DFT results

Q: What does r²SCAN+rVV10 give for PbSe2Sr (No. 123)?
A: The shear modulus is 28 GPa and the Young's modulus is 71 GPa.

Q: What does r2SCAN give for Cu72Si23Sn (No. 187)?
A: The density is 7.86 g/cm³, the energy above competing phases is 31 meV/atom, the cohesive energy is 4.12 eV/atom and the states at Fermi level is 0.26 per eV per atom.

Q: What does HSE06 give for Ba3O6Sc2 (No. 139)?
A: The volume is 16.7 Å³ per atom.

Q: What does r2SCAN give for Hf3MgN4 (No. 166)?
A: The net magnetic moment is 0.00 μB per atom.

Task: estimate the r2SCAN result for CGe8N16Sc24 (No. 187) (ISPIN = 1).
Answer: formation energy -1.63 eV per atom

Task: estimate the r²SCAN+rVV10 result for CdClHgSb (No. 51).
Answer: formation energy -0.49 eV per atom

Task: estimate the G0W0 from r²SCAN (with r²SCAN's spin-orbit coupling added) result for O8TlV3 (No. 11).
Answer: calculated least direct gap by G0W0 with spin-orbit coupling 3.46 eV and calculated excess of the least direct gap over the band gap by G0W0 with spin-orbit coupling 0.02 eV

Task: estimate the G0W0 from r²SCAN (with r²SCAN's spin-orbit coupling added) result for HfSeS (P3m1).
Answer: calculated least direct gap by G0W0 with spin-orbit coupling 2.58 eV and calculated excess of the least direct gap over the band gap by G0W0 with spin-orbit coupling 0.92 eV

Task: estimate the r2SCAN result for AgBaSe3Y (No. 63) (remark: no self-trapped carrier was found).
Answer: hole self-trapping energy 0.00 eV

Task: estimate the r2SCAN result for RbNaPbO3 (C2/c).
Answer: volume 17.2 Å³ per atom

Task: estimate the r²SCAN+rVV10 result for Cu4Ge4Sr3 (No. 71).
Answer: density 5.93 g/cm³, cohesive energy 3.95 eV/atom and states at Fermi level 0.402 per eV per atom

Task: estimate the r2SCAN result for the (0001) surface of CaMg2Sb2 (No. 164).
Answer: surface energy 0.57 J/m²

Task: estimate the r²SCAN+rVV10 result for Rb2Bi3 (Immm).
Answer: net magnetic moment 0.00 μB per atom

Task: estimate the r2SCAN result for the (0 1 -1) surface of Al15O48TiY16 (No. 2).
Answer: surface energy 1.66 J/m²

Task: estimate the r²SCAN+U result for double perovskite Ca2CoO6W.
Answer: calculated band gap 2.87 eV

Task: estimate the r2SCAN result for ErFe2Si2 (No. 139).
Answer: shear modulus 72 GPa and Young's modulus 182 GPa

Task: estimate the r²SCAN+rVV10 result for eta′-Cu6Sn5.
Answer: density 8.46 g/cm³, energy above competing phases 7 meV/atom, cohesive energy 3.84 eV/atom and states at Fermi level 0.30 per eV per atom
Experimentally, Cu6Sn5 (phase not stated) has a density of 8.3 g/cm³ (296 K).

Task: estimate the r2SCAN result for Sc4CN (P2/m).
Answer: net magnetic moment 0.00 μB per atom

Q: What does r2SCAN give for O at an interstitial site (O_{i}) in Al2CTa3 (No. 213)?
A: The binding energy of one added O atom is 2.02 eV, the volume that one added O atom takes up is 7.6 Å³ and the change of the cell's net moment with one O atom added is 0.00 μB.

Task: estimate the r2SCAN result for the (331) surface of LiRhIn2 (Fm-3m) (remark: perhaps lowered by a distortion).
Answer: surface energy 0.95 J/m²

Q: What does r2SCAN give for the (0 0 1) surface of AsMgPt5 (No. 123)?
A: The surface energy is 1.16 J/m².

Q: What does r²SCAN+rVV10 give for BaPd2Sb2 (I4/mmm)?
A: The formation energy is -0.86 eV per atom.

Q: What does r2SCAN give for Al4Fe3Tc2 (No. 164)?
A: The net magnetic moment is 0.40 μB per atom.

Task: estimate the r2SCAN result for CuGa5Ti4 (No. 83).
Answer: adsorption energy of CO by r2SCAN -1.963 eV